Simulation summary

Si-site Zr impurity at the Frank partial bounding an extrinsic stacking fault in Si (Fd-3m) (Burgers vector 1/3⟨111⟩, line along ⟨110⟩, fault plane (111), core structure: 5/7 ring, with every atom fourfold, one defect per 15.4 Å of line) was studied in HSE06 on r2SCAN geometries (remark: the same calculation in r2SCAN missed its lab check), where its defect–dislocation binding energy for q = 0, positive for attraction equals 2.25 eV.

Substitutional B on the Si site at the Si-core vacancy-type Frank partial in C1 Si1 (P63mc) (4H polytype, Burgers vector 1/4[0001], line along ⟨11-20⟩, fault plane (0001), lowest core structure found, one defect per 12.3 Å of line) was studied in r2SCAN (remark: this method missed its lab check in Si), where its defect–dislocation binding energy at midgap EF, q = +1 at the core and q = -1 in the bulk, positive for attraction equals 1.10 eV, its defect–dislocation binding energy for q = 0, positive for attraction equals 2.47 eV and its defect–dislocation binding energy for q = -1, positive for attraction equals 1.08 eV.